Calculated properties

## Cs3NbO8 (I-42m, No. 121)
WC results
calculated lowest direct band-gap energy E_dir: 2.961 eV

## KYS2 (R-3m, No. 166), under uniaxial strain of +1.5% in the [11-20] direction, other dimensions fixed
HSE06@PBE results
calculated lowest direct band-gap energy E_dir: 4.203 eV

## YBiSbO4Br (I4/mmm, No. 139), +1.5% isotropic strain within the (001) plane
PBEsol results
calculated lowest direct band-gap energy E_dir: 1.374 eV

## Mg2Cd3O5 (Imm2)
TPSS results
calculated lowest direct band-gap energy E_dir: 0.612 eV

## Bi2InSbSe6, sheet
PBEsol results
calculated lowest direct band-gap energy E_dir: 1.131 eV

## diamond-cubic Ge (Fd-3m), at 1.5 GPa
r2SCAN+rVV10 results
calculated lowest direct band-gap energy E_dir: 0.624 eV

## cubic perovskite KSnI3
GW (G0W0@PBE) results
calculated lowest direct band-gap energy E_dir: 0.839 eV

## Ga3P2As (P3m1, No. 156)
GW (G0W0@PBE) results
calculated lowest direct band-gap energy E_dir: 2.178 eV